Simulation summary

PBEsol (partly with r²SCAN force constants) + T-matrix and Boltzmann transport predicts that hafnium at the silicon position (Hf_Si) in β-SiC (neutral, 1e20 defects/cm³) (remark: the same calculation in r2SCAN missed its lab check; from a small supercell, whose images affect the defect strongly) has a κ_L (300 K, defect mass perturbation only) of 167 W/(m·K) and a lattice thermal conductivity at room temperature with defect scattering from force-constant changes only of 275 W/(m·K). HSE06 (partly with r²SCAN force constants) + T-matrix and Boltzmann transport gives sodium at the aluminum position (Na_Al) in α-Al2O3 (charge -2, no free-carrier scattering, 1e20 defects/cm³, averaged over directions) (remark: the same calculation in r2SCAN missed its lab check on dopants that give free carriers; the defect's scattering is probably a little low) a lattice thermal conductivity at room temperature with defect scattering from force-constant changes only of 31.9 W/(m·K). r²SCAN + T-matrix and Boltzmann transport predicts that carbon at the magnesium position (C_Mg) in B1 MgO (charge +2, C relaxed off the site, no free-carrier scattering, 1e20 defects/cm³) (remark: this method missed its lab check on dopants that give free carriers; the defect's scattering is probably a little low) has a lattice thermal conductivity at room temperature with defect scattering from force-constant changes only of 35.4 W/(m·K). HSE06 (partly with r²SCAN force constants) + T-matrix and Boltzmann transport gives manganese at the gallium position (Mn_Ga) in wurtzite GaN (charge -1, 5 unpaired electrons, no free-carrier scattering, 1e20 defects/cm³, averaged over directions) (remark: the same calculation in r2SCAN missed its lab check on dopants that give free carriers; the defect's scattering is probably a little low; leaves out scattering by the defect's spin or reorientation) a κ_L (300 K, boundary MFP 20 nm) of 19.1 W/(m·K), a κ_L (300 K, boundary MFP 100 nm) of 48.3 W/(m·K) and a κ_L (300 K, boundary MFP 1000 nm) of 103 W/(m·K). PBEsol (partly with r²SCAN force constants) + T-matrix and Boltzmann transport gives Zn on B's site in BN in F-43m (charge +1, 2 unpaired electrons, no free-carrier scattering, 1e20 defects/cm³) (remark: the same calculation in r2SCAN missed its lab check on dopants that give free carriers; leaves out scattering by the defect's spin or reorientation; rough, as its spin state depends on the k-points) a κ_L (300 K, defect mass perturbation only) of 373 W/(m·K). PBEsol (partly with r²SCAN force constants) + T-matrix and Boltzmann transport gives magnesium at the germanium position (Mg_Ge) in zinc-blende Ge0.5Si0.5 (ordered model, neutral, 2 unpaired electrons, 1e20 defects/cm³) (remark: the same calculation in r2SCAN missed its lab check; leaves out scattering by the defect's spin or reorientation; the change in the bonds probably reaches beyond the atoms calculated; rough, as its electronic state depends on the k-points; the real, disordered material conducts heat much less well) a κ_L (300 K, boundary MFP 20 nm) of 6.80 W/(m·K), a κ_L (300 K, boundary MFP 100 nm) of 13.0 W/(m·K) and a κ_L (300 K, boundary MFP 1000 nm) of 21.9 W/(m·K). HSE06 (partly with r²SCAN force constants) + T-matrix and Boltzmann transport predicts that Zr on Ga's site in ZnInGaO4 in R3m (ordered model, charge +1, no free-carrier scattering, 1e20 defects/cm³, averaged over directions) (remark: the same calculation in r2SCAN missed its lab check on dopants that give free carriers; the real, disordered material conducts heat much less well) has a κ_L (300 K, defect mass perturbation only) of 25.2 W/(m·K). HSE06 (partly with r²SCAN force constants) + T-matrix and Boltzmann transport predicts that magnesium at the silicon position (Mg_Si) in β-Si3N4 (neutral, 2 unpaired electrons, 1e20 defects/cm³, averaged over directions) (remark: the same calculation in r2SCAN missed its lab check; leaves out scattering by the defect's spin or reorientation; this method makes the pure crystal's conductivity far too high; the force constants are rough) has a κ_L (300 K, boundary MFP 20 nm) of 15.9 W/(m·K), a κ_L (300 K, boundary MFP 100 nm) of 27.9 W/(m·K) and a κ_L (300 K, boundary MFP 1000 nm) of 45.1 W/(m·K). PBEsol (partly with r²SCAN force constants) + T-matrix and Boltzmann transport predicts that F on As's site in zinc-blende GaAs in F-43m (neutral, F relaxed off the site, like an interstitial beside a vacancy, 1e20 defects/cm³) (remark: the same calculation in r2SCAN missed its lab check) has a κ_L (300 K, boundary MFP 20 nm) of 4.24 W/(m·K), a κ_L (300 K, boundary MFP 100 nm) of 7.11 W/(m·K) and a κ_L (300 K, boundary MFP 1000 nm) of 11.2 W/(m·K). HSE06 (partly with r²SCAN force constants) + T-matrix and Boltzmann transport predicts that a bismuth dopant on an aluminum site in wurtzite AlN in P6_3mc (neutral defects, 1 × 10²⁰ cm⁻³, directionally averaged) (remark: the same calculation in r2SCAN missed its lab check) has a κ_L (300 K, defect mass perturbation only) of 118 W/(m·K) and a lattice thermal conductivity at room temperature with defect scattering from force-constant changes only of 137 W/(m·K). PBEsol (partly with r²SCAN force constants) + T-matrix and Boltzmann transport gives aluminum at the hafnium position (Al_Hf) in monoclinic HfO2 in #14 (charge +1, no free-carrier scattering, 1e20 defects/cm³, averaged over directions) (remark: the same calculation in r2SCAN missed its lab check on dopants that give free carriers; the defect's scattering is probably a little low; the host's anharmonic force constants fit less well than usual; rough, as a distortion around the defect is nearly unstable) a lattice thermal conductivity at room temperature with defect scattering from force-constant changes only of 9.25 W/(m·K). r²SCAN + T-matrix and Boltzmann transport gives sodium at the gallium position (Na_Ga) in β-Ga2O3 (octahedral Ga site, charge -2, no free-carrier scattering, 1e20 defects/cm³, axes b < c < a) (remark: this method missed its lab check on dopants that give free carriers; the defect's scattering is probably a little low) a lattice thermal conductivity κ_lat in the [100] direction at room temperature of 12.8 W/(m·K), a κ_ph (∥ b, T = 300 K) of 20.0 W/(m·K) and a lattice thermal conductivity κ_L along c* at room temperature of 16.7 W/(m·K). PBEsol (partly with r²SCAN force constants) + T-matrix and Boltzmann transport predicts that O on C's site in C in Fd-3m (charge -2, no free-carrier scattering) (remark: the same calculation in r2SCAN missed its lab check on dopants that give free carriers; from a small supercell, whose images affect the defect strongly) has a lattice thermal conductivity κ_L (300 K, 1e17 defects/cm³) of 2300 W/(m·K), a phonon thermal conductivity at room temperature and a defect density of 1 × 10¹⁸ cm⁻³ of 2180 W/(m·K), a phonon contribution to the thermal conductivity at room temperature with 1 × 10¹⁹ defects per cm³ of 1560 W/(m·K), a lattice thermal conductivity at room temperature for a defect concentration of 1 × 10²⁰ cm⁻³ of 671 W/(m·K) and a phononic thermal conductivity at room temperature with 1 × 10²¹ defects per cubic centimetre of 247 W/(m·K). r²SCAN + T-matrix and Boltzmann transport predicts that arsenic at the indium position (As_In) in zinc-blende InP (neutral, 1e20 defects/cm³) (remark: this method missed its lab check) has a κ_L (300 K, boundary MFP 20 nm) of 3.49 W/(m·K), a κ_L (300 K, boundary MFP 100 nm) of 6.61 W/(m·K) and a κ_L (300 K, boundary MFP 1000 nm) of 10.3 W/(m·K). r²SCAN + T-matrix and Boltzmann transport predicts that germanium at the arsenic position (Ge_As) in zinc-blende AlAs (charge -1, no free-carrier scattering, 1e20 defects/cm³) (remark: this method missed its lab check on dopants that give free carriers; the defect's scattering is probably a little low; the change in the bonds probably reaches beyond the atoms calculated) has a lattice thermal conductivity at room temperature with defect scattering from force-constant changes only of 81.4 W/(m·K). HSE06 (partly with r²SCAN force constants) + T-matrix and Boltzmann transport predicts that hafnium at the indium position (Hf_In) in c-In2O3 (C2-symmetric In site, charge +1, no free-carrier scattering) (remark: the same calculation in r2SCAN missed its lab check on dopants that give free carriers; the defect's scattering is probably a little low) has a lattice thermal conductivity κ_L (300 K, 1e17 defects/cm³) of 12.8 W/(m·K), a phonon thermal conductivity at room temperature and a defect density of 1 × 10¹⁸ cm⁻³ of 12.8 W/(m·K), a phonon contribution to the thermal conductivity at room temperature with 1 × 10¹⁹ defects per cm³ of 12.7 W/(m·K), a lattice thermal conductivity at room temperature for a defect concentration of 1 × 10²⁰ cm⁻³ of 12.2 W/(m·K) and a phononic thermal conductivity at room temperature with 1 × 10²¹ defects per cubic centimetre of 9.86 W/(m·K).